Computed values

r2SCAN+rVV10 gives La7Bi3N2 (I4/mmm) a shear modulus of 32 GPa and a Young's modulus (Y) of 81 GPa.

r2SCAN meta-GGA gives stillwellite (CeSiBO5) (P31) a shear modulus of 73 GPa and a Young's modulus (Y) of 190 GPa.

GGA-PBEsol gives Ta5Ga3 (I4/mcm) a shear modulus of 93 GPa and a Young's modulus (Y) of 240 GPa.

r2SCAN meta-GGA gives Li3Zn3Ge6O16 (P21) a shear modulus of 70 GPa and a Young's modulus (Y) of 181 GPa.

r2SCAN+U gives CrTiTaO6 (P42nm) a shear modulus of 114 GPa and a Young's modulus (Y) of 295 GPa.

r2SCAN meta-GGA predicts that Ba3Ir2Ga (P4/mmm) has a shear modulus of 11 GPa and a Young's modulus (Y) of 31 GPa.

r2SCAN+D4 gives NbSeS (P-3m1) a shear modulus of 26 GPa and a Young's modulus (Y) of 65 GPa.

r2SCAN meta-GGA predicts that Ca2CoRu3B4 (P-4m2) has a shear modulus of 49 GPa and a Young's modulus (Y) of 126 GPa.

r2SCAN meta-GGA predicts that Ti15SbS32 (R-3m) has a shear modulus of 34 GPa and a Young's modulus (Y) of 84 GPa.

r2SCAN+rVV10 gives Sc6Os7Al16 (Fm-3m) a shear modulus of 87 GPa and a Young's modulus (Y) of 220 GPa.

r2SCAN+rVV10 predicts that CaPtSb (F-43m) has a shear modulus of 28 GPa and a Young's modulus (Y) of 76 GPa.

r2SCAN meta-GGA predicts that SmMgPd (P-62m) has a shear modulus of 20 GPa and a Young's modulus (Y) of 56 GPa.